Computed values

* Hf-site C near the a-HfO2/a-InGaZn4O7 interface, 1.2 Å from interface 1 in a-HfO2, coordinated by 5 O: HSE06 (remark: one site in one model; a metastable level; includes a wider rearrangement of the stack; involves a charge at which the stack's own anions bond to each other; this method missed its lab check; includes rebonding) mass-weighted displacement ΔQ between the charge states (+2/+1) 13.2 amu^½ Å
* GaP, point defect Ga_P, spin-polarized, total moment 1 μB at charge state -1 and 0 μB at charge state -2: HISS mass-weighted displacement ΔQ between the charge states (-1/-2) 2.14 amu^½ Å, largest displacement of an atom between the charge states (-1/-2) 0.12 Å
* alpha-quartz SiO2, Ge_Si-B_Si complex, total magnetization (μB): 2 for q = +1, 1 for q = 0, metastable minimum for q = 0: r2SCAN (remark: one charge would lose its carrier to a band) mass-weighted displacement ΔQ between the charge states (+1/0) 2.05 amu^½ Å, largest displacement of an atom between the charge states (+1/0) 0.20 Å
* GaN, Ge_Ga-Fe_Ga complex, spin-polarized, total moment 5 μB at charge state +1 and 4 μB at charge state 0: HSE06 mass-weighted displacement ΔQ between the charge states (+1/0) 0.92 amu^½ Å, largest displacement of an atom between the charge states (+1/0) 0.09 Å